Simulation summary

zero-bias MIM junction of FE Hf₀.₅Zr₀.₅O₂(001) (Pca2_1) with W(110) on both sides, 8 cation planes thick, ordered alloy, bcc W strained to fit the film, abrupt single-domain model, polarization counted from cubic fluorite, with Sr in place of all the outermost cations and 1 O removed for each outermost cation at its top interface | r2SCAN+rVV10 (remark: not checked against measurements; an energy is sensitive to the k-mesh) | energy per unit area for upward polarization relative to downward -0.16 J/m²